TASK gives C on Si's site near the interface of nitrided SiO2 on 4H-SiC(11-20) (0.9 Å into the 4H-SiC from interface 2, at a site bonded to 1 C + 2 N + 1 O) (remark: one site in one model; shallow levels aren't counted) a q (stable for all E$_{F}$ in the 4H-SiC gap) of 0.00 e.